First-principles data

Q: What does rev-vdW-DF2 give for the reaction AlH(CH3)Cl* → AlHCl* + CH3* on Al/Cu-terminated η2-CuAl(001) (axes b < c < a) (remark: this method puts whole depositions too far uphill)?
A: The energy change of the surface reaction, each species adsorbed on its own is 0.17 eV.

Q: What does r2SCAN ΔSCF on r2SCAN+rVV10 geometries give for a surface In atom (bonded to 4 O, and to F of the adsorbate; 0.8 Å below the adsorbate-free surface's top heavy atom; one of 2 alike) beside reacted NF3 (split into NO (with O from the slab, on O) and 3 × F (on In)) on bare bixbyite In2O3(111) (coverage 0.56 per nm²) (remark: its lab check passed, but had no case like this; its calibration, in a metal, may not carry over; other products may be lower)?
A: The In 3d5/2 BE (vs. E_vac of the adsorbate-free surface, one-point calibration to experiment) is 449.74 eV.